Calculated properties

wurtzite AlN co-doped with Mg (12.5% of cation sites) and Si (12.5% of cation sites), stress-free, one quasi-random Al36Mg6Si6N48 cell
functional: r2SCAN+rVV10
effective coordination number of Al: 3.9
mean bond length of Al: 1.884 Å
effective coordination number of Si: 3.9
mean bond length of Si: 1.774 Å
effective coordination number of Mg: 3.9
mean bond length of Mg: 2.027 Å

θ-alumina in C2/m, #12, complex formed by a missing oxygen atom and a missing aluminum atom, in its lowest form at each charge
functional: DD-r2SCAN
remark: not checked against measurements
lowest principal value of the elastic dipole (positive if it expands the crystal) (charge -1, Fermi level at the valence band top): -17.0 eV
middle principal value of the elastic dipole (positive if it expands the crystal) (charge -1, Fermi level at the valence band top): -0.6 eV
highest principal value of the elastic dipole (positive if it expands the crystal) (charge -1, Fermi level at the valence band top): 6.7 eV

silicon carbide in P63mc, #186, N substituting for C at the 90° C-core basal Shockley partial, 4H polytype, Burgers vector 1/3⟨1-100⟩, line along ⟨11-20⟩, glide plane (0001), core structure: glide set, with the double-period reconstruction, one defect per 12.3 Å of line
functional: dielectric-dependent r2SCAN hybrid on r2SCAN geometries
remark: the same calculation in r2SCAN missed its lab check in Si
binding energy to the dislocation (positive if they attract, charge +1): 0.54 eV

bare (110) face of molybdenum, reaction MoO2Cl2 → MoO2Cl* + Cl* at a full inhibitor layer of (diethylamino)trimethylsilane (bound by SiMe3(NEt2) → C4H10N* + SiC3H9*; 1.3 per nm²), less one molecule per cell,, 1.54 nm² cell, gas at 10 Pa
functional: transition-state theory on rev-vdW-DF2//r2SCAN+rVV10
remark: not checked against measurements; an upper limit; with estimated vibrations
log10 of the net rate per site in s⁻¹, ignoring competing reactions (250 °C): 4.2
log10 of the net rate per site in s⁻¹, ignoring competing reactions (400 °C): 4.2
log10 of the net rate per site in s⁻¹, ignoring competing reactions (550 °C): 4.1

gas-phase reaction BiMe2(NEt2) → BiMe2 + NEt2
functional: a collision-limit estimate on ωB97M(2)//PBE0-D3(BJ)
remark: not checked against measurements
log10 of an upper bound on the high-pressure rate constant in s⁻¹ (200 °C): -0.5
log10 of an upper bound on the high-pressure rate constant in s⁻¹ (300 °C): 3.0
log10 of an upper bound on the high-pressure rate constant in s⁻¹ (400 °C): 5.4

pair of neutral Co and Ge atoms in vacuum, lowest electronic state found, head-on collision, by centre-of-mass energy
functional: scalar-relativistic MP2
remark: not checked against measurements; far from CCSD(T), as second order isn't enough
distance of closest approach (at 1 eV): 1.540 Å
distance of closest approach (at 3 eV): 1.488 Å
distance of closest approach (at 10 eV): 1.374 Å
distance of closest approach (at 30 eV): 1.205 Å

surface reaction CHNC(CH3)NC_ads → CH3CNCH_ads + CN_ads over Ir(111)
functional: harmonic transition-state theory on optB88-vdW//rev-vdW-DF2
remark: the same calculation in rev-vdW-DF2 missed its lab check on barriers
log10 of the forward rate constant in s⁻¹ (200 °C): -3.2
log10 of the forward rate constant in s⁻¹ (300 °C): -0.3
log10 of the forward rate constant in s⁻¹ (400 °C): 1.7
log10 of the backward rate constant in s⁻¹ (300 °C, per site at unit coverages): 7.1

the gas-phase dissociation AlMe2(vinyl)⁻ → AlMe(vinyl)⁻ + CH3
functional: ωB97M-V//ωB97X-D3(BJ)
remark: not checked against measurements; the ion is at best metastable
dissociation energy at 0 K: 2.50 eV